Computed values

Task: estimate the r2SCAN with spin–orbit coupling result for Se1 Zn1 (R3m, no. 160).
Answer: intrinsic carrier concentration ni at T = 900 K 3.2e+14 per cm³

Task: estimate the r2SCAN with spin–orbit coupling result for α-As₂Te₃ (C2/m, no. 12) (remark: The undoped crystal's own electrons and holes change the coefficient by 10 μV/K or more up to 10¹⁹ per cm³ at 600 K and up to 10²⁰ at 900 K, and the second set's often at heavier doping and lower temperature too. Those values, of which some even have their sign reversed, hang on the gap, and on giving electrons and holes the same relaxation time. r2SCAN usually makes a gap too narrow. HSE06 gives these bands a gap of 0.58 eV).
Answer: intrinsic carrier concentration ni at T = 300 K 3.5e+15 per cm³, intrinsic carrier concentration ni at T = 600 K 9.5e+17 per cm³ and intrinsic carrier concentration ni at T = 900 K 9.6e+18 per cm³